First-principles data

At the r²SCAN level, Ag2Pd in No. 12 shows a mean Bader charge (Pd) of -0.16 e and a mean Bader charge (Ag) of 0.08 e.

According to r²SCAN, DyNiGa2 in Cmcm has an elastic constant (C44) of 59.1 GPa, an elastic constant (C55) of 101 GPa and an elastic constant (C66) of 45.8 GPa.